DFT results

crystal  space group  system  functional  remark  result
Ta2Fe3Co  R-3m  -  BEEF-vdW  -  density of electronic states g(E) within roughly 0.4 eV on either side of the Fermi level 1.289 states/eV per atom; degree of spin polarisation around E_F -18.74 %; largest local spin magnetic moment μ_spin 1.560 μB
Ta2Pt  I4/mmm, tetragonal  -  PET-OMAD-S (machine-learned potential)  -  softest optical mode frequency at q = 0 (negative if unstable) 101.3 cm⁻¹
NbW4(1 0 0) surface  C2/m, monoclinic  19.4 Å slab  DFT-PBEsol  -  density of electronic states g(E) within roughly 0.2 eV on either side of the Fermi level 0.539 states/eV per atom
LiCN  Pnma, orthorhombic  -  HSE12  -  computed E_g^dir 7.990 eV
Co3Cu2Al8  Cmmm  (110) surface, 19.6 Å film  hybrid DFT (HSE06)  -  WF 4.19 eV
Ni2AgIn3  Cmmm, orthorhombic  Au-on-Ag substitution, site fraction 1/6  r2SCAN+rVV10  -  density of electronic states g(E) within roughly 0.4 eV on either side of the Fermi level 0.435 states/eV per atom
MgZr2Rh  P4mm, tetragonal  -  DFT (LDA)  -  computed E_gap 0.00 eV
Y2FeIrGa4(0 1 0) surface  Amm2, orthorhombic  8.4 Å slab  DFT (r2SCAN)  not the ground state  surface energy 1.55 J/m²
Cd2SnSiAs4(1 0 0) surface  I-4, tetragonal  14.9 Å slab  mBEEF  -  ionization potential 5.08 eV
RuCuO4  P21/c  -  hybrid DFT (HSE06)  -  computed E_gap 0.00 eV
TiPdAu6  C2/m, monoclinic  Zn-on-Pd substitution, site fraction 1/4  PET-MAD-S 1.6 (machine-learned potential)  -  substitution energy -0.04 eV
HfZrSi2O8  I-4m2, tetragonal  -  HSEsol  -  computed E_gap 6.53 eV
Fe4Co4Si3Ge  Pm, monoclinic  -  DFT-PBEsol  -  ΔH_f -0.38 eV per atom
Cd2Hg2Se3Te  P1, triclinic  Ag-on-Hg substitution (next to 2 Se and 2 Te), site fraction 1/8  hybrid DFT (HSE06)  -  substitution energy 0.92 eV
La12Y3In  P4/mmm, tetragonal  neutral La vacancy (site 4 of 5), 32-site supercell  DFT (r2SCAN)  -  density of electronic states g(E) within roughly 0.4 eV on either side of the Fermi level 1.387 states/eV per atom
Ti2Pt2Pd  P4/mbm  (100) surface, 7.3 Å film  HISS+SOC  -  WF 4.47 eV
CaScCu2Ga2(11-20) surface  P-3m1, trigonal  6.4 Å slab  DFT (r2SCAN)  -  surface energy 1.50 J/m²
Sr2FeNiO6  Fm-3m, cubic  neutral Fe vacancy, 40-site supercell  DFT-PBEsol  doubtful  total spin magnetic moment of the cell 15.72 μB
GeSi15  R3, rhombohedral  neutral Si vacancy (site 1 of 7), 32-site supercell  GFN1-xTB (tight binding)  -  density of electronic states g(E) within roughly 0.4 eV on either side of the Fermi level 0.360 states/eV per atom
YbNiAl(10-10) surface  P-62m, hexagonal  5.7 Å slab  BEEF-vdW  doubtful: it includes the strain energy of another functional's geometry  surface energy 1.10 J/m²
Sc2SiS  R-3m  -  DFT (LDA)  -  density of electronic states g(E) within roughly 0.2 eV on either side of the Fermi level 0.333 states/eV per atom; average electron speed at the Fermi level 4.160 10⁵ m/s
ScZr2Ni2(1 0 0) surface  P4/mbm, tetragonal  10.9 Å slab  hybrid DFT (HSE06)  -  WF 3.84 eV
Ti4Ga5Sn  P4/m  -  hybrid DFT (HSE06)  -  density of electronic states g(E) within roughly 0.4 eV on either side of the Fermi level 0.349 states/eV per atom
ZrIr2In  I4/mmm  (100) surface, 8.6 Å film  DFT-PBEsol  -  surface energy 2.10 J/m²